Computed values

Crystal; Case; Theory; Remark; Si 2p CLS vs. mean BE inside the Si [eV]
SiO2 on Si(001) (model 3); "Si atom (bonded to 4 O at 1.60 to 1.63 Å; 1.1 Å into the amorphous SiO2 from the interface) in a stack"; r²SCAN ΔSCF on HSE06 geometries; "atoms' shifts narrowly missed their lab check; one small model of the interface; the frozen core made Si's shifts 12% too large in test molecules; includes this model's interface dipole"; 3.69